Computed values

Task: estimate the r2SCAN result for Lu2MoO6 in C2/c.
Answer: energy spacing of the two uppermost valence bands 0.20 eV

Q: What does r2SCAN give for KNbS2 in P63/mmc?
A: The energy spacing of the two uppermost valence bands is 0.52 eV.

Task: estimate the r²SCAN+rVV10 result for C2H6O2N4 in P21/c.
Answer: energy spacing of the two uppermost valence bands 0.00 eV

Task: estimate the r2SCAN result for KLaP2S6 in P21/c.
Answer: energy spacing of the two uppermost valence bands 0.00 eV

Task: estimate the r²SCAN+rVV10 result for Ba4BiSbO in I4mm.
Answer: energy spacing of the two uppermost valence bands 0.00 eV

Task: estimate the r²SCAN+rVV10 result for ordered BeBr1.5Cl0.5 in Cm.
Answer: energy spacing of the two uppermost valence bands 0.34 eV

Task: estimate the r²SCAN+rVV10 result for Br7 In1 Mg2 Rb2 in I4/mmm.
Answer: energy spacing of the two uppermost valence bands 0.13 eV

Task: estimate the r²SCAN+rVV10 result for C6H3OP in Pnma.
Answer: energy spacing of the two uppermost valence bands 0.00 eV

Task: estimate the r2SCAN result for O4 Sb1 Ta1 in P-1.
Answer: energy spacing of the two uppermost valence bands 0.20 eV

Task: estimate the r2SCAN result for K2ZrV2O8 in P-3.
Answer: energy spacing of the two uppermost valence bands 0.00 eV

Task: estimate the r²SCAN+rVV10 result for PtICl3 in C2/m.
Answer: energy spacing of the two uppermost valence bands 0.11 eV

Task: estimate the r2SCAN result for Li6 O6 Rb1 Ta1 in R-3m.
Answer: energy spacing of the two uppermost valence bands 0.14 eV

Q: What does r²SCAN+rVV10 give for C16H14BrNO4 in P21?
A: The energy spacing of the two uppermost valence bands is 0.00 eV.

Task: estimate the r²SCAN+rVV10 result for ordered RbLiSe0.5S0.5 in P4mm.
Answer: energy spacing of the two uppermost valence bands 0.00 eV

Q: What does r²SCAN+rVV10 give for S2 Sb2 Se1 in C2/m?
A: The energy spacing of the two uppermost valence bands is 0.09 eV.

Task: estimate the r2SCAN result for CaAgF3 in Pnma.
Answer: energy spacing of the two uppermost valence bands 0.00 eV

Task: estimate the r2SCAN result for Ba1 O6 Si2 Sn1 in Cmcm.
Answer: energy spacing of the two uppermost valence bands 0.00 eV

Task: estimate the r2SCAN result for ordered K1.5Na1.5NO4 in Pbcn.
Answer: energy spacing of the two uppermost valence bands 0.00 eV

Q: What does r²SCAN+rVV10 give for C8H8N2S2 in P21/c?
A: The energy spacing of the two uppermost valence bands is 0.00 eV.

Task: estimate the r2SCAN result for Ag2 F6 Zr1 in P42/mnm.
Answer: energy spacing of the two uppermost valence bands 0.00 eV

Task: estimate the r²SCAN+rVV10 result for H1 Hg1 S1 in P21/c.
Answer: energy spacing of the two uppermost valence bands 0.85 eV

Q: What does r2SCAN give for Ag3 F6 In1 in R-3c?
A: The energy spacing of the two uppermost valence bands is 0.00 eV.

Q: What does r²SCAN+rVV10 give for Rb3Pb2SnCl9 in P-3m1?
A: The energy spacing of the two uppermost valence bands is 2.66 eV.

Task: estimate the r2SCAN result for KVO2(SO4) in P212121.
Answer: energy spacing of the two uppermost valence bands 0.00 eV